The reaction AsH3(g) → AsH2* + H* (dissociative adsorption) at the two atoms of one dimer (bare Si and bare Si) on clean Si(001)-2×1 with a single Ge atom at the nearest non-bonded equivalent surface site (2.36 nm² cell) was studied in RPBE//r2SCAN+rVV10 (remark: r2SCAN+rVV10 missed its lab check on barriers), where its activation energy from the adsorbed state equals 0.53 eV, its relative energy of the transition state (zero = separated reactants) equals 0.14 eV and its reverse reaction barrier equals 1.98 eV. Sb substituting for Se (SbSe) in gamma-InSe (on the 3a site with 3 In neighbours at a mean 2.65 Å) was studied in r2SCAN+rVV10 with HSE06 band edges (remark: this method missed its lab check), where its acceptor ionization energy (1-/0) equals 0.15 eV and its acceptor level (1-/0) below Ec equals 1.00 eV. Within rev-vdW-DF2//r2SCAN+rVV10, an inhibitor layer of pinacolborane (bound by HBpin → BC6H12O2* + ½ H2) on bare W(110) surface (1.48 nm² cell) (remark: r2SCAN+rVV10 missed its lab check on layers' densities and losses; this form may be reached only by further steps) is found to have an incremental reaction energy per molecule from 0 to 0.7 molecules per nm² of -1.92 eV, an incremental reaction energy per molecule from 0.7 to 1.3 molecules per nm² of -1.98 eV, an incremental reaction energy per molecule from 1.3 to 2 molecules per nm² of -1.78 eV and an incremental reaction energy per molecule from 2 to 2.7 molecules per nm² of -0.71 eV. Within transition-state theory on PBE0-D3(BJ), the gas-phase reaction ZnHI → Zn + HI (remark: not checked against measurements) is found to have a base-10 logarithm of the high-pressure limiting rate constant (in s⁻¹) at 200 °C of -13.1, a base-10 logarithm of the high-pressure limiting rate constant (in s⁻¹) at 300 °C of -8.3 and a base-10 logarithm of the high-pressure limiting rate constant (in s⁻¹) at 400 °C of -5.0.